Formula & Case & Functional & Remark & Result \\
\hline
Cl_Co in CoAl(110) (Al/Co-terminated, site depth 0.2 Å) & Cl relaxes off the site & BEEF-vdW on rescaled rev-vdW-DF2 geometries & the same calculation in rev-vdW-DF2 missed its lab check on pure metals & formation energy of substitutional Cl on the Co site, with μ_Cl from gas-phase HCl − ½ H2 and μ_Co from ferromagnetic bulk Co -0.79 eV; impurity segregation energy, E(this site) − E(same site type 4.1 Å deep) -5.99 eV \\
Sn in place of one Ni atom 3.8 Å below the Si-terminated NiSi2(111) surface & - & BEEF-vdW on rescaled rev-vdW-DF2 geometries & the same calculation in rev-vdW-DF2 missed its lab check on pure metals; metastable, as a structure with a displaced host atom lies over 1 eV lower & substitution energy (Sn taken from solid α-Sn, Ni returned to ferromagnetic solid Ni) 4.92 eV \\
C_Si in NiSi(111) (Ni/Si-terminated, site depth 0.3 Å) & axes b < a < c & BEEF-vdW on rescaled rev-vdW-DF2 geometries & the same calculation in rev-vdW-DF2 missed its lab check on pure metals & formation energy of substitutional C at the Si site with respect to CH4(g) − 2 H2(g) and Si(s) 3.66 eV; impurity segregation energy, E(this site) − E(same site type 4.9 Å deep) -0.74 eV \\
Sn substituting for one Si atom at a depth of 1.4 Å in Si-terminated RhSi(011) (MnP structure) & axes b < a < c, Sn relaxes off the site & RPBE on rescaled rev-vdW-DF2 geometries & the same calculation in rev-vdW-DF2 missed its lab check on pure metals & energy to substitute tin for silicon, with solid α-tin and solid silicon as reservoirs 1.33 eV; impurity segregation energy, E(this site) − E(same site type 4.2 Å deep) -0.31 eV \\
Br substituting for one Ru atom at a depth of 2.3 Å in Ru(10-11) & - & BEEF-vdW on rescaled rev-vdW-DF2 geometries & the same calculation in rev-vdW-DF2 missed its lab check on pure metals; metastable, as the impurity lies over 1 eV lower away from the site & formation energy of substitutional Br on the Ru site relative to HBr(g) − 1/2 H2(g) and Ru(s) 4.54 eV; impurity segregation energy, E(this site) − E(same site type 4.4 Å deep) 0.22 eV \\
substitutional Sn on the Ru site in amorphous Ru50Ta50 & mean over sites & PBEsol on r2SCAN geometries & not checked against measurements; a learned potential made the glass; only 2 sites gave a value & E_f of the substitutional defect relative to bulk Sn and bulk Ru 0.56 eV \\
B in place of one N atom 4.3 Å below the TiN(100) surface & - & RPBE on rescaled rev-vdW-DF2 geometries & the same calculation in rev-vdW-DF2 missed its lab check on pure metals & substitution energy (B taken from gaseous BH3 minus 3/2 H2, N returned to gaseous NH3 minus 3/2 H2) 0.30 eV \\
Ag in place of one Pd atom 2.3 Å below the Pd(111) surface & - & RPBE on rescaled rev-vdW-DF2 geometries & the same calculation in rev-vdW-DF2 missed its lab check on pure metals & substitutional energy of Ag at the Pd site (μ_Ag and μ_Pd from the pure solids) -0.07 eV; impurity segregation energy, E(this site) − E(same site type 4.5 Å deep) -0.06 eV \\
P substituting for one Rh atom at a depth of 4.0 Å in Rh(110) & - & r2SCAN+rVV10 on rescaled rev-vdW-DF2 geometries & the same calculation in rev-vdW-DF2 missed its lab check on pure metals & formation energy of substitutional P at the Rh site relative to PH3(g) − 3/2 H2(g) and Rh(s) -0.51 eV; impurity segregation energy, E(this site) − E(same site type 5.2 Å deep) -0.02 eV \\
Zn_Al in IrAl(110) (Al/Ir-terminated, site depth 2.2 Å) & - & BEEF-vdW on rescaled rev-vdW-DF2 geometries & the same calculation in rev-vdW-DF2 missed its lab check on pure metals & substitutional energy of Zn at the Al site (μ_Zn and μ_Al from the pure solids) 1.53 eV; impurity segregation energy, E(this site) − E(same site type 4.4 Å deep) 0.20 eV \\
Si in place of one Ru atom 0.2 Å below the Ru/Si-terminated CsCl-type RuSi(110) surface & - & r2SCAN+rVV10 on rescaled rev-vdW-DF2 geometries & the same calculation in rev-vdW-DF2 missed its lab check on pure metals & substitutional energy of Si at the Ru site (μ_Si and μ_Ru from the pure solids) 1.96 eV; impurity segregation energy, E(this site) − E(same site type 4.2 Å deep) -1.88 eV \\
Si-terminated PtSi(011) surface with one Si atom at 5.1 Å depth replaced by I & axes b < a < c & r2SCAN+rVV10 on rescaled rev-vdW-DF2 geometries & the same calculation in rev-vdW-DF2 missed its lab check on pure metals & formation energy of substitutional I on the Si site relative to HI(g) − 1/2 H2(g) and Si(s) 3.99 eV \\
N substituting for one Ir atom at a depth of 4.4 Å in Ir(111) & N relaxes off the site & r2SCAN+rVV10 on rescaled rev-vdW-DF2 geometries & the same calculation in rev-vdW-DF2 missed its lab check on pure metals & formation energy of substitutional N at the Ir site relative to NH3(g) − 3/2 H2(g) and Ir(s) 4.71 eV \\
one magnesium atom incorporated in delta-phase Ni2Si at the nickel lattice site 0.7 Å below the (100) surface terminated by nickel & axes b < a < c, Mg relaxes off the site & rev-vdW-DF2 & this method missed its lab check on pure metals; the clean slab may be magnetic & E_sub (Mg from Mg(s), Ni to FM Ni(s)) 0.10 eV \\
O substituting for one Ti atom 4.5 Å beneath the Si-terminated (021) surface of C49-TiSi2 & axes a < c < b, O relaxes off the site & RPBE on rescaled rev-vdW-DF2 geometries & the same calculation in rev-vdW-DF2 missed its lab check on pure metals; the real surface would probably be partly covered by its own adatoms & O-for-Ti substitutional energy with μ(O) = E(H2O, gas) − E(H2, gas) and μ(Ti) = E(solid Ti) per atom 3.71 eV \\
single W_Al defect 4.7 Å beneath the Al-terminated (001) surface of θ-CuAl2 & - & r2SCAN+rVV10 on rescaled rev-vdW-DF2 geometries & the same calculation in rev-vdW-DF2 missed its lab check on pure metals & substitutional energy of W at the Al site (μ_W and μ_Al from the pure solids) 1.19 eV \\
I in place of one Co atom in the top plane of the ferromagnetic Co(0001) surface & I relaxes off the site & r2SCAN+rVV10 on rescaled rev-vdW-DF2 geometries & the same calculation in rev-vdW-DF2 missed its lab check on pure metals & formation energy of substitutional I on the Co site, with μ_I from gas-phase HI − ½ H2 and μ_Co from ferromagnetic bulk Co -1.35 eV; impurity segregation energy, E(this site) − E(same site type 4.0 Å deep) -4.63 eV \\
Si substituting for one Ru atom at a depth of 4.3 Å in Al-terminated RuAl(100) & - & r2SCAN+rVV10 on rescaled rev-vdW-DF2 geometries & the same calculation in rev-vdW-DF2 missed its lab check on pure metals & substitutional energy of Si at the Ru site (μ_Si and μ_Ru from the pure solids) 0.62 eV \\
Si-terminated IrSi(011) surface with one Si atom at 4.5 Å depth replaced by Sn & axes b < a < c & RPBE on rescaled rev-vdW-DF2 geometries & the same calculation in rev-vdW-DF2 missed its lab check on pure metals; a whole plane shifted sideways, so it may depend on the slab's size & energy to substitute tin for silicon, with solid α-tin and solid silicon as reservoirs 1.61 eV \\
one Ag-for-Si substitution 0.5 Å deep in tetragonal WSi2(112) with Si termination & - & BEEF-vdW on rescaled rev-vdW-DF2 geometries & the same calculation in rev-vdW-DF2 missed its lab check on pure metals & substitutional energy of Ag at the Si site (μ_Ag and μ_Si from the pure solids) 0.44 eV; impurity segregation energy, E(this site) − E(same site type 4.4 Å deep) -2.72 eV \\
(110) face of molybdenum with one silver atom incorporated substitutionally in its first atomic layer & - & r2SCAN+rVV10 on rescaled rev-vdW-DF2 geometries & the same calculation in rev-vdW-DF2 missed its lab check on pure metals & substitutional energy of Ag at the Mo site (μ_Ag and μ_Mo from the pure solids) 0.34 eV; impurity segregation energy, E(this site) − E(same site type 4.4 Å deep) -1.66 eV \\
substitutional Cu on the W site in amorphous WN & mean over sites & RPBE on r2SCAN geometries & not checked against measurements; a learned potential made the glass & E_f of the substitutional defect relative to bulk Cu and bulk W 0.96 eV \\
Ir substituting for one W atom at a depth of 2.2 Å in W(110) & - & BEEF-vdW on rescaled rev-vdW-DF2 geometries & the same calculation in rev-vdW-DF2 missed its lab check on pure metals & substitutional energy of Ir at the W site (μ_Ir and μ_W from the pure solids) 0.74 eV; impurity segregation energy, E(this site) − E(same site type 4.4 Å deep) 0.02 eV \\
B in place of one Si atom in the top plane of the Mo/Si-terminated tetragonal MoSi2(110) surface & B relaxes off the site & RPBE on rescaled rev-vdW-DF2 geometries & the same calculation in rev-vdW-DF2 missed its lab check on pure metals & formation energy of substitutional B at the Si site relative to BH3(g) − 3/2 H2(g) and Si(s) 0.41 eV; impurity segregation energy, E(this site) − E(same site type 4.5 Å deep) -0.44 eV \\